rev-vdW-DF2 predicts that the formation of Al(CH3)2* and H* from AlH(CH3)2* on the Al/Ni-terminated NiAl(110) slab with PF3 preadsorbed at a surface density of 3.2 nm⁻² (cell cross-section 0.94 nm^2) (remark: this method puts whole depositions too far uphill) has a reaction energy (each species adsorbed separately) of -0.11 eV.

HISS predicts that interstitial N near the interface of Si4O5N2 on Si(001) (1.5 Å into the Si from interface 2, bonded to 3 Si at charge +1, bonded to 2 Si at charge -1, Fermi level at the VBM of Si, against N2 molecules) (remark: one site in one model; includes a wider rearrangement of the stack; its rebonding leaves an atom further out short of a bond; not checked against measurements) has a formation energy (charge 0) of -0.09 eV.

HSE06 ΔSCF gives a Si atom (bonded to 3 Si at 2.37 to 2.43 Å; 3.6 Å from the defect's centre; 9.3 Å into the Si from the other interface) at a Si vacancy (charge -2; 9.3 Å into the Si from the interface) in a stack of Si(001)–Si3N4 interface (remark: atoms' shifts narrowly missed their lab check; one small model of the interface; the frozen core made Si's shifts 12% too large in test molecules; not converged with the cell's size) a core-level Si 2p binding-energy shift (relative to the mean line inside the Si without the defect) of -1.07 eV.

ωB97X-D3(BJ) gives the prereaction complex for the ligand exchange YCl3(g) + SiH3N(CH3)2(g) → Y(N(CH3)2)Cl2(g) + SiH3Cl(g) (total electron spin 0) a Y-Cl distance (bond that the reaction breaks) of 2.47 Å, a Y-Cl Mayer bond order (bond that the reaction breaks) of 0.94, a Si-N distance (bond that the reaction breaks) of 1.79 Å, a Si-N Mayer bond order (bond that the reaction breaks) of 0.85, a Y-N distance (bond that the reaction forms) of 2.38 Å and a Y-N Mayer bond order (bond that the reaction forms) of 0.38.

harmonic transition-state theory on RPBE//rev-vdW-DF2 predicts that the reaction Al(CH3)* → Al* + CH3* on Rh(100) has a log10 of the forward rate constant in s⁻¹ (200 °C) of 1.9, a log10 of the forward rate constant in s⁻¹ (300 °C) of 3.7, a log10 of the forward rate constant in s⁻¹ (400 °C) of 4.9 and a log10 of the backward rate constant in s⁻¹ (300 °C, per site at unit coverages) of 10.4.

ωB97M-V/C-PCM//B3LYP-D4 gives the aqueous cleavage of the Ge-Si bond of Ge(SiH3)(OH)F-SiH3 (a cluster model of SiGe) by water (3 further explicit waters, in pure water, an alternative to the lowest path found, direct path with no adduct) (remark: this method missed its lab check; ωB97M-V's barriers for Ge and SiGe are far above those from measured etch rates) a Gibbs energy barrier at 25 °C (largest rise from the reactants or any minimum reached first) of 168.8 kJ/mol.

r2SCAN predicts that an isolated [100] nanowire with a diameter of 0.44 nm, made of CTa (Fm-3m) (one 6-atom Ta3C3 unit per period, alternative magnetic configuration with atomic moments totaling 0.08 μB, the largest 0.04 μB) has a relative energy per 6-atom cell (above its nonmagnetic state) of -0.005 eV.

HSE06 on r2SCAN+rVV10 geometries gives vacancy-compensated Be-doped ZrO2 in the antipolar Pbca structure, 3.12% Be on cation sites, 1.56% V_O on O sites (Zr31BeO63 SQS supercell, one configuration, matched to the polar phase's (001) plane at 0% biaxial strain, own lowest-energy orientation) (remark: not checked against measurements) a theoretical band gap (counting any defect levels) of 5.34 eV.

PBEsol on HSE06 geometries predicts that Li on Ga's site next to P on N's site in wurtzite GaN (P63mc) (charge +1, spin 1/2, about C1 symmetry, nucleus: Ga with 3 N at 1.92 to 1.95 Å and 1 P at 2.33 Å, 2.33 Å from the atom with the most spin, mean of 2 alike) (remark: this charge is never the stable one) has a quadrupole coupling eQVzz/h of ⁶⁹Ga of 22.8 MHz and a net spin on the atom (in its Voronoi cell) of 0.029 electrons.

r2SCAN gives a Ga atom (bonded to 5 O; to 4 O without the defect; 2.35 Å from the defect) at an O vacancy (charge +2; the missing O was bonded to 1 Ga and 3 Zn; nearest metals Zn at 1.7 Å, Ga at 2.3 Å, Ga at 2.6 Å, Zn at 2.8 Å and Zn at 2.8 Å) in amorphous In-Ga-Zn oxide (In:Ga:Zn = 1:3:6) (remark: not checked against measurements; a learned potential made the glass; includes a lasting rearrangement of the glass; without the cell's charged background, about 0.2 eV higher per unit of positive charge; with the core hole its sign may differ) an initial-state Ga 1s binding-energy shift (relative to its element's mean in the defect-free film) of -0.11 eV and an initial-state Ga 1s binding-energy shift (relative to the same atom without the defect) of -0.18 eV.

r2SCAN ΔSCF on r2SCAN+rVV10 geometries gives a C atom (in C6H19N3Si; bonded to 3 H and N; one of 6 alike) of reacted SiH(NMe2)3 (rearranged) on Ir(111) slab with a p(2×2) array of O adatoms in threefold fcc positions (¼ monolayer) (adsorbate coverage of 0.98 per nm²) (remark: not checked against measurements; other products may be lower) a core-level C 1s binding-energy shift (relative to C bonded to 3 H and N in gaseous SiH(NMe2)3, after adding the adsorbate-free surface's work function) of 0.19 eV.

r2SCAN+rVV10 predicts that magnesium and niobium co-doped o-HfO2 (Pbcn), dopant contents 6.25% Mg and 12.5% Nb of cation sites (fully relaxed, single Hf26Nb4Mg2O64 SQS) has a volume per cation site of 35.76 Å³.

r2SCAN predicts that a lanthanum–vacancy defect pair (La_Zr–Vac_O) in zircon-type O4SiZr (charge +1, atom: O with 2 Si at 1.65 to 1.75 Å and 1 Zr at 2.33 Å, 4.2 Å from the defect) has a Bader charge of O (ground state) of -1.61 e and a change in the Bader charge of O (from the perfect crystal) of -0.13 e.

PBEsol on r2SCAN geometries gives titanium diffusion by exchange with a vacancy in Ag (Fm-3m) (substituting for Ag, as a complex with a vacant Ag site) (remark: not checked against measurements) a migration barrier (in all three dimensions) of 0.97 eV, a top of the highest hop in which the guest moves (above the lowest guest-vacancy pair) of 0.97 eV and a solute-vacancy binding energy (positive if they attract) of -0.03 eV.

r2SCAN gives calcium in an interstitial position (Ca_i) in C-type O3Y2 (minimum-energy geometry along the jump path) (remark: not checked against measurements) a lowest principal value of the elastic dipole (positive if it expands the crystal) (charge +2, Fermi level at the valence band top) of 9.1 eV, a middle principal value of the elastic dipole (positive if it expands the crystal) (charge +2, Fermi level at the valence band top) of 9.1 eV and a highest principal value of the elastic dipole (positive if it expands the crystal) (charge +2, Fermi level at the valence band top) of 11.2 eV.

DD-PBE0 on HSE06 geometries gives a fluorine–silicon defect pair (F_O–Si_Zr) in baddeleyite (O2Zr) (charge 0, spin 1/2, on the O site with 4 Zr at a mean 2.21 Å, about C1 symmetry, nucleus: Zr with 7 O at 2.05 to 2.28 Å, 3.43 Å from the atom with the most spin) (remark: this charge is never the stable one; the isotropic part is numerically unsure by about 3 MHz; the isotropic part lacks core polarization) an isotropic ⁹¹Zr hyperfine coupling a of -7.83 MHz.

HSE06 gives a silver–vacancy defect pair (Ag_Zn–Vac_Zn) in wurtzite OZn (P6_3mc) (most stable geometry for each charge state) (remark: not checked against measurements) a lowest principal value of the elastic dipole (positive if it expands the crystal) (charge -1, Fermi level at the valence band top) of -3.2 eV, a middle principal value of the elastic dipole (positive if it expands the crystal) (charge -1, Fermi level at the valence band top) of 4.6 eV and a highest principal value of the elastic dipole (positive if it expands the crystal) (charge -1, Fermi level at the valence band top) of 6.4 eV.

r2SCAN predicts that a self-supporting film (orientation (001), thickness 2.98 nm) of Si2Ti (Fddd) (lattice parameters ordered a < b < c, thickness 14 atomic layers, top face covered with an ordered layer of adsorbed fluorine at 5.1 atoms/nm², [1-10] transport at 300 K) (remark: not checked against measurements) has a ballistic conductance per width (Fermi level shifted by -0.2 eV) of 19.9 G₀/nm, a ballistic conductance per width (Fermi level shifted by -0.1 eV) of 19.3 G₀/nm, a ballistic conductance per width (Fermi level shifted by +0.1 eV) of 16.5 G₀/nm and a ballistic conductance per width (Fermi level shifted by +0.2 eV) of 16.7 G₀/nm.

PW6B95-D3(BJ)//ωB97X-D3(BJ) gives the gas-phase oxidative addition Ir(hfac)(CO)2 + CH3OH → IrH(CH3O)(hfac)(CO)2 (hfac: hexafluoroacetylacetonate) (remark: the same calculation in ωB97M-V missed its lab check on transition metals' reaction enthalpies) a reaction enthalpy at 298 K of 40.4 kJ/mol.

LC-ωPBE-D3(BJ)/SMD//B3LYP-D4 gives the aqueous Si-H bond oxidation of Si(OH)3-H by H2O2 (with NH3) (3 extra explicit H2O, preassociated etchant at 1 mol/L, multistep oxidation) (remark: this method missed its lab check) a Gibbs energy barrier at 25 °C (largest rise from the reactants or any minimum reached first) of 107.1 kJ/mol and a log10 of the Eyring rate per bond in s⁻¹ (25 °C, 1 mol/L of preassociated etchant) of -6.0.

PBEsol ΔSCF on HSE06 geometries predicts that an Al atom (bonded to 5 O at 1.78 to 1.89 Å; 1.7 Å from the defect's centre; 4.2 Å into the amorphous Al2O3 from the interface at the Ga face (0001) of Al0.25Ga0.75N) at an O vacancy (charge +2; 2.7 Å into the amorphous Al2O3 from the interface at the Ga face (0001) of Al0.25Ga0.75N) in a stack of Al2O3 layer on the (0001) surface of Al0.25Ga0.75N (remark: atoms' shifts narrowly missed their lab check; one small model of the interface; the glass has partly ordered; the frozen core made Al's shifts 12% off in test molecules; includes this model's interface dipole) has a core-level Al 2p binding-energy shift (relative to the mean line inside the Al0.25Ga0.75N without the defect) of 1.94 eV, an initial-state part of the Al 2p shift (relative to the mean line inside the Al0.25Ga0.75N without the defect) of 1.27 eV and a final-state (screening) part of the Al 2p shift (relative to the mean line inside the Al0.25Ga0.75N without the defect) of 0.67 eV.

r2SCAN-D4/SMD//B3LYP-D4 with no outer waters gives the aqueous conversion of [Ti(C2O4)3]²⁻ (distorted octahedral, singlet, ligand bound by 6 carboxyl O) to [Ti(C2HO4)(C2O4)2(OH)]²⁻ (octahedral, singlet, ligand bound by 5 carboxyl O, protonated at carboxyl O) (balanced by liquid water; ligand, in any protonation state: oxalate) (remark: not checked against measurements) a standard Gibbs energy change at 25 °C of 27.8 kJ/mol.

HSE06 gives a vacancy–hydrogen defect pair (Vac_Ga–H_i) in zinc blende GaP (charge 0, spin 1, about C3v symmetry, nucleus: H with 1 P at 1.41 Å, part of the defect, 2.86 Å from the atom with the most spin) an isotropic ¹H hyperfine coupling a of 0.61 MHz, an axial ¹H hyperfine coupling b (A∥ = a + 2b) of 0.64 MHz and a net spin on the atom (in its Voronoi cell) of 0.039 electrons.

HSE06 predicts that tantalum incorporated on the aluminum sublattice (Ta_Al) in alpha-Al2O3 (R-3c) (total spin moment of 0 μB in the +2 charge state and 1 μB in the +1 charge state) has a mass-weighted displacement ΔQ between the charge states (+2/+1) of 1.20 amu^½ Å and a largest displacement of an atom between the charge states (+2/+1) of 0.10 Å.